Simulation summary

orthorhombic La₂S₂Te (Immm, no. 71) / DFT-PBEsol / lowest Γ-point phonon frequency excluding acoustic modes (imaginary reported as negative): 27.21 cm⁻¹
hexagonal ordered Si₀.₅Sn₀.₅ (P6̄m2, no. 187), (0001) biaxial strain, ε = -1% / PET-OMAD-S (machine-learned potential) / atomic volume: 26.4 A^3/atom